{"compound": "NaAu3ZrTe4", "space_group": "P-43m", "method": "DFT-HSE06", "computed band gap [eV]": 1.44}
{"compound": "NdPd2Pb2", "space_group": "I4/mmm", "method": "PBEsol+SOC", "remark": "not the ground state; doubtful: the cells may be in different spin or electronic states, so their differences needn't come from the stated change", "density of states within about 0.2 eV of the Fermi level [states/eV per atom]": 3.070, "largest orbital moment on one atom, in size [μB]": 4.486}